First-principles data

With DFT-HSE06, we obtain for C on O's site with added H near the interface of amorphous Al2O3 on amorphous InGaZnO4 (2.8 Å into the amorphous InGaZnO4 from interface 1) (remark: one site in one model; includes a wider rearrangement of the stack; an unsure charge correction; the passivant doesn't stay bonded at the defect; its depth differs with its charge; not checked against measurements) a hydrogen binding energy (positive when bound, relative to the free atom) for EF at the top of the valence band of amorphous InGaZnO4 of 5.22 eV, a detachment energy of hydrogen as a free atom when the Fermi level lies at midgap of amorphous InGaZnO4 of 3.91 eV and a binding energy with respect to atomic H (positive = exothermic binding) at EF = EC of amorphous InGaZnO4 of 2.59 eV.